With r2SCAN, we obtain for trigonal IrRh2Hf3 in No. 164 an average Bader volume of Hf of 13.0 Å^3, an average Bader volume of Rh of 20.3 Å^3 and an average Bader volume of Ir of 24.2 Å^3.